[TASK] C dangling bond on a top-layer C_Si antisite back-bonded to three C atoms near the polar-face SiO2/4H-SiC interface (model 4), distance from interface 1 1.1 Å, within 4H-SiC, (0001) Si-face in contact with SiO2 (remark: one site in one model; one charge is only metastable; the same calculation in HSE06 failed its lab check): defect level (0/-1) above EV of 4H-SiC = 3.08 eV